{"formula": "CsAuCl3", "sg": "C2/m", "xc": "r2SCAN+rVV10", "net magnetization [Bohr magnetons per atom]": 0.0}
{"formula": "F4LiRu", "sg": "No. 109", "xc": "r²SCAN", "net magnetization [Bohr magnetons per atom]": 0.0}
{"formula": "Sc2FeAlSi", "sg": "C2/m", "xc": "r²SCAN", "net magnetization [Bohr magnetons per atom]": 0.0}
{"formula": "NiO6V2", "sg": "No. 15", "xc": "r2SCAN+U", "remark": "the magnetic order is undecided", "net magnetization [Bohr magnetons per atom]": 0.2}
{"formula": "NiAsP", "sg": "P21", "xc": "r²SCAN", "net magnetization [Bohr magnetons per atom]": 0.0}
{"formula": "Ga2Li15Sr2", "sg": "No. 166", "xc": "GGA-PBEsol", "net magnetization [Bohr magnetons per atom]": 0.0}
{"formula": "WBr2Cl4", "sg": "P-1", "xc": "HSEsol", "net magnetization [Bohr magnetons per atom]": 0.0}
{"formula": "MnO(SeO4)", "sg": "C2/c", "xc": "r2SCAN+U", "net magnetization [Bohr magnetons per atom]": 0.0}
{"formula": "Co6NiRh", "sg": "No. 187", "xc": "GGA-PBE", "net magnetization [Bohr magnetons per atom]": 1.4}
{"formula": "cubic BiRb3", "sg": "No. 225", "xc": "r²SCAN", "net magnetization [Bohr magnetons per atom]": 0.0}
{"formula": "BeCl4CsCu", "sg": "No. 82", "xc": "GGA-PBE", "net magnetization [Bohr magnetons per atom]": 0.0}
{"formula": "Be3F2O2", "sg": "No. 36", "xc": "r2SCAN+rVV10", "net magnetization [Bohr magnetons per atom]": 0.0}
{"formula": "CaPdSn2", "sg": "No. 63", "xc": "GGA-PBE", "net magnetization [Bohr magnetons per atom]": 0.0}
{"formula": "RbFe(OH)F3", "sg": "Pnma", "xc": "r²SCAN", "net magnetization [Bohr magnetons per atom]": 0.0}
{"formula": "CuMgSe2Tl", "sg": "No. 119", "xc": "r²SCAN", "net magnetization [Bohr magnetons per atom]": 0.0}
{"formula": "Mo3O8Tl", "sg": "No. 164", "xc": "r²SCAN", "net magnetization [Bohr magnetons per atom]": 0.0}
{"formula": "IrOsTi6", "sg": "No. 200", "xc": "GGA-PBE", "net magnetization [Bohr magnetons per atom]": 0.0}
{"formula": "MnPdF4", "sg": "P2", "xc": "r2SCAN+U", "net magnetization [Bohr magnetons per atom]": 0.5}
{"formula": "Na2VF4", "sg": "Pbam", "xc": "r2SCAN+U", "net magnetization [Bohr magnetons per atom]": 0.0}
{"formula": "PtZnGa", "sg": "Pnma", "xc": "r²SCAN", "net magnetization [Bohr magnetons per atom]": 0.0}
{"formula": "Cs2Se5Sn2", "sg": "No. 5", "xc": "r2SCAN+rVV10", "net magnetization [Bohr magnetons per atom]": 0.0}
{"formula": "AuLu4Na3O8", "sg": "No. 166", "xc": "r²SCAN", "net magnetization [Bohr magnetons per atom]": 0.0}
{"formula": "Ge4Ir4KSr", "sg": "No. 123", "xc": "r²SCAN", "net magnetization [Bohr magnetons per atom]": 0.0}
{"formula": "EuCl2·2H2O", "sg": "No. 12", "xc": "r2SCAN+rVV10", "remark": "the magnetic order is undecided", "net magnetization [Bohr magnetons per atom]": 0.8}
{"formula": "Gd2Sn", "sg": "No. 194", "xc": "r²SCAN", "net magnetization [Bohr magnetons per atom]": 5.3}
{"formula": "BaMgNd2O5", "sg": "No. 71", "xc": "r²SCAN", "remark": "4f moments left out", "net magnetization [Bohr magnetons per atom]": 0.0}
{"formula": "Mn2O6RaTh", "sg": "No. 123", "xc": "r²SCAN", "net magnetization [Bohr magnetons per atom]": 0.8}
{"formula": "double perovskite CrFeLa2O6", "sg": "No. 148", "xc": "GGA-PBE", "net magnetization [Bohr magnetons per atom]": 0.2}
{"formula": "AlF4Tl2", "sg": "No. 139", "xc": "r²SCAN", "net magnetization [Bohr magnetons per atom]": 0.0}
{"formula": "F6Rb3Sc", "sg": "No. 14", "xc": "r²SCAN", "net magnetization [Bohr magnetons per atom]": 0.0}
{"formula": "CuS2Sc", "sg": "No. 156", "xc": "HSE06", "net magnetization [Bohr magnetons per atom]": 0.0}
{"formula": "Ba2N2Ni3", "sg": "No. 64", "xc": "r²SCAN", "net magnetization [Bohr magnetons per atom]": 0.2}